First-principles data

interstitial O near the interface of amorphous HfO2 on monolayer WSe2, 0.2 Å into the monolayer WSe2 from interface 1, bonded to 1 Hf + 1 Se at charge 0, bonded to 3 Hf at charge -2, Fermi level at the VBM of monolayer WSe2, against O2 molecules
functional: r2SCAN+rVV10
remark: one site in one model; the defect moves or rebonds away from this site; its depth differs with its charge; not checked against measurements
ΔH$_f$ (q = -2): -1.75 eV

hydroxylated (-111) face of monoclinic-phase HfO$_2$ bearing 2.3 terminal and 2.3 bridging OH groups per square nanometer, Si atom (in CH3Cl2Si; bonded to C and 2 Cl, and to O of the surface) of reacted SiMeCl3 (split into CH3Cl2Si (on Hf and O) and Cl (on Hf)), adsorbate coverage of 0.76 per nm²
functional: PBEsol ΔSCF on r2SCAN+rVV10 geometries
remark: not checked against measurements; other products may be lower
core-level Si 2p3/2 binding-energy shift (relative to Si bonded to C and 3 Cl in gaseous SiMeCl3): -1.64 eV

SiF$_4$/Al(111), clean surface, molecularly adsorbed at 0.91 per nm²
functional: r2SCAN+rVV10
remark: some Bader basins are ill defined
net Bader charge of the adsorbate: -0.06 e

single fluorine atom on the (211) face of molybdenum
functional: transition-state theory on r2SCAN+rVV10
remark: this method missed its lab check on barriers; the slab's magnetism may be an artefact
single-path hopping rate in the second most favourable direction at 25 °C: 4.2e-07 s⁻¹
single-path hopping rate in the second most favourable direction at 100 °C: 0.0031 s⁻¹
single-path hopping rate in the second most favourable direction at 250 °C: 83 s⁻¹
single-path hopping rate in the second most favourable direction at 400 °C: 24000 s⁻¹

the reaction Al(N(CH3)2)3* + CuI* → Al(N(CH3)2)3I* + Cu* on Al/Cu-terminated θ-CuAl2(101)
functional: harmonic transition-state theory on r2SCAN+rVV10//rev-vdW-DF2
remark: the same calculation in rev-vdW-DF2 missed its lab check on barriers; the path may rise further; only an estimate, as no saddle converged
log10(k$_f$/s⁻¹) at 200 °C, per site at unit coverages: -3.9
log10(k$_f$/s⁻¹) at 300 °C, per site at unit coverages: -1.2
log10(k$_f$/s⁻¹) at 400 °C, per site at unit coverages: 0.6
lg(k$_{rev}$/s⁻¹) at 300 °C, site-normalised, unit coverages: 4.3

Co/Si-terminated CoSi$_2$(110) with one Co atom 1.9 Å below the surface replaced by Ti, optimized geometry has Ti off its nominal site
functional: rev-vdW-DF2
remark: metastable, as the impurity lies lower away from the site
height of Ti relative to the top atomic plane of the clean surface: -0.88 angstrom
shift of Ti from its lattice site: 1.05 angstrom
closest titanium–silicon contact distance: 2.60 angstrom
partial charge on Ti from Bader analysis: 1.14 e
largest host-lattice atomic displacement u$_{max}$: 1.11 angstrom

β-Ga$_2$O$_3$, ($\mathrm{Al_{Ga}}$ + $\mathrm{Ca_{Ga}}$) complex, charge +1, spin 1, on the Ga site with 6 O at a mean 2.00 Å and the Ga site with 6 O at a mean 2.00 Å, about C1 symmetry, nucleus: Ga with 4 O at 1.80 to 1.90 Å, 1.9 Å from the atom with the most spin
functional: HSE06
remark: the isotropic part lacks core polarization
Fermi contact term for ⁶⁹Ga: -37.8 MHz
⁶⁹Ga anisotropic hyperfine parameter b (A∥ = a + 2b): 0.98 MHz

aqueous hydrolysis of the silicon model compound SiH$_2$(SiH$_3$)-SiH$_3$ at the Si-Si bond, cluster-continuum, 1 added explicit waters, pure H2O, direct pathway without adduct intermediate
functional: PBE0-D3(BJ)/SMD//B3LYP-D4
remark: this method missed its lab check
maximum Gibbs energy rise from the reactants or any minimum to a later transition state at 25 °C: 156.1 kJ mol⁻¹
log10(k$_{Eyring}$/s⁻¹) per bond at 25 °C in pure water: -14.6

Si0.5Ge0.5(100), with OH on each dimer's Si and H on its Ge, on alternate sides of the row, those unreacted O-H bonds that were held in place (1 per cell) around the step O-H* + MoO2Cl2 → O-MoO2Cl* + HCl, 1.2 nm² cell
functional: finite-field PBEsol
remark: not checked against measurements; one random arrangement of the alloy; each bond is taken as a local mode
sum of the infrared intensities of their stretching vibrations before the step, for light polarized along the surface normal: 18 km/mol

the aqueous cleavage of the Zr-O bond of Zr(OH)3-OZr(OH)3 (a cluster model of ZrO2) by water, 4 further explicit waters, in pure water, hydrolysis
functional: LC-ωPBE-D3(BJ)/SMD//B3LYP-D4
remark: this method missed its lab check; the change with temperature is unreliable; the metal has fewer neighbors than in many solids, so may react far more easily than its film; the metal may hold too few waters; ωB97M-V's barriers on metals are below measured ones; forms with a further bridge, which can be much lower, were left out
log10(k$_{Eyring}$/s⁻¹) per bond at 80 °C in pure water: 5.3
log10(k$_{Eyring}$/s⁻¹) per bond at 160 °C in pure water: 6.7

the reaction NiCl2* + H* → NiCl* + HCl* on Al-terminated Ni2Al3(10-11)
functional: harmonic transition-state theory on r2SCAN+rVV10//rev-vdW-DF2
remark: the same calculation in rev-vdW-DF2 missed its lab check on barriers; the saddle is only one stage's, and another may be higher; DFT didn't follow the whole path
log10(k$_f$/s⁻¹) at 200 °C, per site at unit coverages: -11.0
log10(k$_f$/s⁻¹) at 300 °C, per site at unit coverages: -6.7
log10(k$_f$/s⁻¹) at 400 °C, per site at unit coverages: -3.6
lg(k$_{rev}$/s⁻¹) at 300 °C, site-normalised, unit coverages: 11.6

(Mg, Zr) co-doped layered hexagonal AlN with 8.33% Mg and 8.33% Zr on the cation sites, layers held flat, film constrained in plane to the (0001) net of the wurtzite phase, equibiaxial strain -1%, alloy modeled by one Al$_{40}$Mg$_4$Zr$_4$N$_{48}$ SQS
functional: r2SCAN+rVV10
effective coordination number (ECN) of N: 3.4
average length of bonds to N: 1.833 angstrom

single chlorine atom on the (211) face of tungsten
functional: RPBE
remark: the same calculation in r2SCAN+rVV10 missed its lab check on barriers
surface migration energy by the hopping mechanism, easiest direction: 0.361 eV
E$_a$ for hopping along the second-fastest diffusion direction: 1.056 eV

ZnO (zinc oxide), ($\mathrm{Cu_{Zn}}$ + $\mathrm{Mg_{Zn}}$) complex, charge +1, spin 1, about C1 symmetry, nucleus: Cu with 4 O at 1.89 to 1.90 Å, part of the defect and with the most spin
functional: PBEsol on HSE06 geometries
remark: not checked against measurements
C$_Q$(⁶³Cu): -55.7 MHz

bare (-111) surface of monoclinic ZrO$_2$, surface Zr atom (bonded to 6 O, and to N of the adsorbate; 1.4 Å below the adsorbate-free surface's top heavy atom; one of 2 alike) beside intact adsorbed N2H4, adsorbate coverage of 0.75 per nm²
functional: r2SCAN ΔSCF on r2SCAN+rVV10 geometries
remark: its lab check passed, but had no case like this; its calibration, in a metal, may not carry over; less sure for a transition metal in a compound
E$_B$(Zr 3d5/2) (adsorbate-free surface E$_{vac}$ = 0, calibrated to one experimental line): 186.75 eV

pyridine adsorbed on GaAs(100)-(2×2), ending in As-S pairs, molecularly adsorbed at 0.78 per nm²
functional: r2SCAN+rVV10
net Bader charge of the adsorbate: 0.12 e
ΔE$_{vac}$ on adsorption: -0.92 eV

five-coordinate site of α-AlF$_3$(01-12), reaction Al* + 3 F* + 2 CH3COOH(g) → Al vacancy + AlF(CH3COO)2(g) + 2 HF(g) at a top Al atom (originally bonded to 5 F), lateral cell area of 1.92 nm²
functional: rev-vdW-DF2//r2SCAN+rVV10
remark: r2SCAN+rVV10 missed its lab check on which materials etch
energy change of the overall reaction per etched atom: 4.46 eV

Rh(MeCp)(chd) adsorbed on Rh(211) precovered with 7.9 NH per nm², 1.78 nm² cell, chd: 1,3-cyclohexadiene
functional: rev-vdW-DF2
net Bader charge of the adsorbate: -0.03 e
Δφ on adsorption: -0.06 eV
highest harmonic wavenumber of the adsorbate: 3143 cm⁻¹

YAl3N4 (Cm), vanadium (V, which isn't a vacancy) on Al's site, an ordered alloy, on the 2a site with 4 N neighbours at a mean 1.95 Å
functional: r2SCAN with HSE06 band edges
remark: this method missed its lab check on levels
0–0 transition energy for electron capture starting from charge state +2: 2.08 eV
E$_{rel}$ (e⁻ capture at q = +2): 0.66 eV
average phonon energy ⟨ħω⟩ for electron trapping at a defect of charge +2: 88 meV
lower-bound estimate of the Huang–Rhys parameter S for electron trapping in charge state +2: 7.5
configuration-coordinate crossing-point barrier for electron capture by the +2 charge state: 0.77 eV
luminescence band width at room temperature for capture of an electron by the defect with charge +2: 0.58 eV

reaction SiF$_3$(N(CH$_3$)$_2$) + H$_2$O = CH$_3$(NHCH$_3$) + SiF$_3$(OH) (aqueous, as written), un-ionized molecules at 1 M in pure water, without explicit solvation
functional: LC-ωPBE-D3(BJ)/SMD//B3LYP-D4
remark: checked against only a few measurements
G(products) − G(reactants) at 25 °C: -43.3 kJ mol⁻¹

regular As-As bond with added NH near the interface of Al2O3 on As-terminated GaAs(001), 1.0 Å deep in GaAs, interface 1, top As-terminated GaAs(001)/Al$_2$O$_3$ interface
functional: r2SCAN
remark: one site in one model; shallow levels aren't counted; a lower structure may be missing; the passivant doesn't stay bonded at the defect; includes a wider rearrangement of the stack
thermodynamically stable charge state for E$_F$ at the GaAs valence band maximum: -1 e
favored charge state under n-type-limit conditions, E$_F$ = E$_C$ of GaAs: -2 e

CH-for-Se substitution in a free-standing octahedral (1T) HfSe$_2$ monolayer
functional: r2SCAN+rVV10
remark: depends on the cell's size; the carrier is lower when delocalised; such values missed their lab check
(+1/0) defect level above the top of the valence band: -0.49 eV
(+1/0) defect level below the bottom of the conduction band: 1.45 eV
vacuum-aligned ε(+1/0): -6.39 eV

the reaction Ru(acac)2(CO)2* → Ru(CH3C(O)CHC(CH2)O)(acac)(CO)2* + H* on Ru(10-15) precovered with 5.9 CO per nm², 1.69 nm² cell, acac: acetylacetonate
functional: harmonic transition-state theory on r2SCAN+rVV10//rev-vdW-DF2
remark: the same calculation in rev-vdW-DF2 missed its lab check on clean surfaces' barriers; may be too fast, as any rise to the separated fragments isn't counted
log10 of the forward rate coefficient in s⁻¹ at 200 °C: 6.4
log10 of the forward rate coefficient in s⁻¹ at 300 °C: 7.4
log10 of the forward rate coefficient in s⁻¹ at 400 °C: 8.1

cubic CSi (F-43m), substitutional Cr on the Si site at the C core of the Lomer edge dislocation, Burgers vector 1/2⟨110⟩, line along ⟨110⟩, glide plane (001), core structure: 5/7 ring, one defect per 12.3 Å of line
functional: r2SCAN
remark: this method missed its lab check in Si; the crystal between the cell's cores is strongly sheared
dislocation binding energy for a Fermi level 0.34 eV above the valence band maximum, positive if attractive: 0.69 eV
dislocation binding energy for a Fermi level 1.66 eV above the valence band maximum, positive if attractive: 1.10 eV

gaseous Mo(NtBu)Cl, name: (tert-butylimido)chloromolybdenum
functional: G0W0@ωB97X-D3(BJ)//ωB97X-D3(BJ)
remark: not checked against measurements
electron binding energy of occupied level 7, numbered downward from the highest with degenerate levels taken together: 11.9 eV
electron binding energy of occupied level 8, numbered downward from the highest with degenerate levels taken together: 12.7 eV
electron binding energy of occupied level 9, numbered downward from the highest with degenerate levels taken together: 13.3 eV
electron binding energy of occupied level 10, numbered downward from the highest with degenerate levels taken together: 13.5 eV
electron binding energy of occupied level 11, numbered downward from the highest with degenerate levels taken together: 14.3 eV
electron binding energy of occupied level 12, numbered downward from the highest with degenerate levels taken together: 15.6 eV

Al$_2$O$_3$/GaN(0001), N vacancy (charge +1; 0.9 Å into the GaN from the interface at the N face (000-1) of GaN; nearest its centre are Ga at 1.9 Å, Ga at 1.9 Å and Ga at 1.9 Å) in a stack
functional: PBEsol on HSE06 geometries
remark: atoms' shifts narrowly missed their lab check; one small model of the interface; the glass has partly ordered
mean defect-induced chemical shift of the nitrogen 1s binding energy (initial state, 2 atoms at 3.1 Å from the defect centre): 0.52 eV
mean defect-induced chemical shift of the nitrogen 1s binding energy (initial state, 2 atoms, lower-valued of 2 environments at 3.2 Å from the defect centre): 0.39 eV
mean defect-induced chemical shift of the nitrogen 1s binding energy (initial state, 3 atoms, higher-valued of 2 environments at 3.2 Å from the defect centre): 0.45 eV
mean defect-induced chemical shift of the nitrogen 1s binding energy (initial state, 2 atoms at 3.3 Å from the defect centre): 0.30 eV
defect-induced Ga 2p core-level binding-energy shift without final-state effects, for an individual atom 3.4 Å from the defect centre: 0.27 eV

tetragonal Ta$_2$Si (tantalum silicide) (I4/mcm), freestanding [110]-oriented nanowire, 0.84 nm in diameter,, 30 atoms per unit cell, composition Ta$_{20}$Si$_{10}$
functional: PBEsol on rescaled r2SCAN geometries
remark: not checked against measurements; partly reconstructed from the ideal cut
per-atom excess energy E$_{exc}$ vs. bulk (0 K): 1.417 eV/atom
excess energy per unit nominal surface area at 0 K: 2.99 J/m²

O out-diffusion at the Ti(0001) surface, 1.9 oxygen atoms per square nanometer, reaching the best surface site from the best buried site no deeper than 2.15 Å
functional: r2SCAN+rVV10 on rescaled rev-vdW-DF2 geometries
remark: the same calculation in rev-vdW-DF2 missed its lab check; magnetic, but relaxed without spin
overall energy barrier without zero-point correction: 0.93 eV

polar Pca2₁ phase of Hf$_{0.5}$Zr$_{0.5}$O$_2$ with 6.25 cat.% La and 6.25 cat.% Ta, biaxially strained (-2%) (001) film, single Hf$_{14}$Zr$_{14}$La$_2$Ta$_2$O$_{64}$ SQS, coherent polarization reversal, O-crossing path through Pbcm (cation planes traversed)
functional: r2SCAN+rVV10
remark: this method missed its lab check; real films switch at far lower fields
intrinsic coercive field from the maximum slope of the switching path, forward: 15.8 MV/cm
intrinsic switching field from the maximum slope of the energy path, backward: 14.5 MV/cm

a-In–Ga–Zn–O with cation ratio In:Ga:Zn = 3:1:2, metal atom (of those within 4 Å) whose 1s level changes most at an O vacancy (charge +2)
functional: r2SCAN ΔSCF
remark: not checked against measurements; a learned potential made the glass; without the cell's charged background, about 0.2 eV higher per unit of positive charge; some sites include a lasting rearrangement of the glass
average Zn 2p chemical shift at 12 zinc sites from the mean zinc binding energy in the defect-free film: 0.50 eV
lowest shift in Zn 2p core-electron binding energy (ΔCEBE) among 12 zinc sites, measured from the zinc mean in the defect-free film: -0.11 eV
Zn 2p BE shift vs. the defect-free film's Zn mean (highest of 12 sites occupied by Zn): 0.95 eV
ΔE$_B$(Zn 2p) relative to the Zn average in the defect-free film (mean of the 6 sites coordinated to 4 O): 0.43 eV

hexagonal WC (tungsten carbide) (P-6m2), V_W–Cl complex
functional: RPBE on rescaled r2SCAN geometries
remark: not checked against measurements; the small cell strains the interstitial, raising its energy
log10 of the vacancy-to-host-atom ratio at which half of the chlorine is trapped at 100 °C: -84.6
log10 of the vacancy-to-host-atom ratio at which half of the chlorine is trapped at 400 °C: -47.1
log10 of the vacancy-to-host-atom ratio at which half of the chlorine is trapped at 800 °C: -29.6

gas-phase electron-impact process ScCl$_3$·py + e⁻ → ScCl$_2$·py⁺ + Cl + 2 e⁻, py: pyridine
functional: r2SCAN-D4//ωB97X-D3(BJ)
remark: not checked against measurements
reaction threshold energy from thermochemistry at 0 K: 11.01 eV